Within r2SCAN meta-GGA, Pd3Si4 (space group R-3m, #166) (-1.2% biaxial strain parallel to (0001)) is found to have an ε_⊥ (normal to the (0001) plane) of 1.196 %. Within DFT (PBEsol), LaMnSbO6 (space group P312, #149) (+1% biaxial strain parallel to (0001)) is found to have an ε_⊥ (normal to the (0001) plane) of -1.110 %. Within r2SCAN meta-GGA, Hg2ZnSb2 (space group P3m1, #156) (+0.5% biaxial strain parallel to (0001)) is found to have an ε_⊥ (normal to the (0001) plane) of -0.429 %. Within r²SCAN+rVV10, ordered WVS0.5Te3.5 (space group P3m1, #156) (+1% biaxial strain parallel to (0001)) is found to have an ε_⊥ (normal to the (0001) plane) of -0.469 %. Within DFT (PBEsol), ordered Cd0.5Zn0.5S (space group P3m1, #156) (+1% biaxial strain parallel to (0001)) is found to have an ε_⊥ (normal to the (0001) plane) of -0.739 %. RaPtCl6 (space group R-3m) (+0.75% biaxial strain in the (0001) plane) was studied in HSE06 hybrid DFT, where its ε_⊥ (normal to the (0001) plane) equals -0.352 %. NbMo6 (space group R-3m, #166) (+1.2% biaxial strain parallel to (0001)) was studied in r2SCAN meta-GGA, where its ε_⊥ (normal to the (0001) plane) equals -1.138 %. MgCd3SeTe3 (space group P3m1) (-1.2% biaxial strain in the (0001) plane) was studied in HSE06 hybrid DFT, where its ε_⊥ (normal to the (0001) plane) equals 0.975 %. Within r²SCAN+D3(BJ), NbW3S4Se4 (space group P-6m2, #187) (-2% biaxial strain parallel to (0001)) is found to have an ε_⊥ (normal to the (0001) plane) of 0.821 %. W4Cr9 (space group R-3m) (-0.8% biaxial strain in the (0001) plane) was studied in r2SCAN meta-GGA, where its ε_⊥ (normal to the (0001) plane) equals 0.644 %. Within r2SCAN meta-GGA, Pb3Sn2SSe4 (space group R3m) (-3% biaxial strain in the (0001) plane) is found to have an ε_⊥ (normal to the (0001) plane) of 3.040 %. Within r2SCAN meta-GGA, ordered In0.75Ga0.125Al0.125N (space group P3m1, #156) (+1.2% biaxial strain parallel to (0001)) is found to have an ε_⊥ (normal to the (0001) plane) of -0.847 %.